Simulation summary

HSEsol run on InSbSeSTe, freestanding sheet (remark: doubtful) finished: EA = 5.05 eV
r2SCAN+rVV10 run on Ti2SeS2Te (P3m1) finished: calculated Eg = 0.00 eV
PBE run on V2ZrO6H2, freestanding sheet finished: calculated largest Eg near the Fermi energy = 2.744 eV, calculated energy separation between the highest filled and lowest empty states = 2.744 eV
PBEsol run on monoclinic GaAlO3(100) surface (C2/m), 5.9 Å thick film finished: EA = 4.03 eV
r2SCAN run on zinc-blende AlAs(110) surface (F-43m), 8.1 Å thick film finished: ionization potential = 5.66 eV [experiment: AlAs (F-43m): ionisation energy 6 eV]
HSE06@PBE run on rhombohedral GeTe, V_Te× center, supercell size: 32 atoms finished: calculated largest Eg near the Fermi energy = 0.343 eV, calculated energy separation between the highest filled and lowest empty states = 0.343 eV [experiment: undoped GeTe (R3m): optical gap 0.8 eV (crystalline, approximate absorption edge, probably Burstein-shifted above the true gap)]
WC run on Bi4PO4Cl(010) surface (C2/m), 7.8 Å thick film finished: ionization potential = 4.48 eV
SevenNet-0+D3(BJ) (machine-learned potential) run on GaAl3B2P6 (Pm) finished: enthalpy of formation = -0.32 eV per atom